DFT results

HSE03+SOC run on Al1 Ba1 Ga2 Zn1 in I-4m2, no. 119 finished: elastic stiffness constant C33 = 88.77 GPa, elastic stiffness constant C44 = 53.12 GPa, Voigt-Reuss-Hill Poisson ratio ν_VRH = 0.189, longitudinal wave velocity of the polycrystalline aggregate = 4.432 km s⁻¹, shear sound speed (polycrystalline) = 2.746 km s⁻¹, elastic-constant Debye temperature TD = 319.5 K
DFT-PBEsol run on chalcopyrite beryllium silicon nitride finished: elastic stiffness constant C33 = 402.4 GPa, elastic stiffness constant C44 = 241.1 GPa, Voigt-Reuss-Hill Poisson ratio ν_VRH = 0.197, longitudinal wave velocity of the polycrystalline aggregate = 11.96 km s⁻¹, shear sound speed (polycrystalline) = 7.348 km s⁻¹, elastic-constant Debye temperature TD = 1191 K